Calculated properties

rhombohedral InN7Sc4Y2 [No. 166], V(Y) (q = 0) center, periodic cell with 42 atoms
functional: HSE06 hybrid DFT
remark: doubtful: the moment doesn't fit the electron count, so bands are partly filled on this k-mesh
calculated widest gap near the Fermi level: 0.817 eV
calculated gap between filled and empty levels: 0.000 eV
net spin moment of the cell: 2 μB
largest spin moment on one atom: 0.543 μB

VRu2Si [P4/mmm], Ti substituting for V, 1 in 8
functional: HISS
remark: doubtful
density of states within about 0.4 eV of the Fermi level: 0.071 states/eV per atom
spin polarisation near the Fermi level: 84.72 %
net spin moment of the cell: 7.04 μB

trigonal NiPd (11-20) surface [No. 156], slab thickness = 4.0 Å
functional: DFT (PBEsol)
surface energy: 2.10 J/m²

Nb3V [Fm-3m]
functional: PET-MAD-S 1.6 (machine-learned potential)
volume: 17.1 Å³ per atom

tetragonal CaNiSb2 (100) surface [No. 129], slab thickness = 10.8 Å
functional: r²SCAN+rVV10
calculated band gap: 0.00 eV

rhombohedral C3NbTaW2 [No. 160], W(Nb) (q = 0) center, periodic cell with 28 atoms
functional: HSE12s
density of states within about 0.4 eV of the Fermi level: 0.390 states/eV per atom

rhombohedral HfMgN2 [No. 166]
functional: DFT-LDA
calculated band gap: 1.11 eV

triclinic Co3FeMo [No. 1]
functional: DFT (PBEsol)
remark: doubtful: it relaxed to a cell whose proportions differ from the given one's by over 8%
calculated band gap: 0.00 eV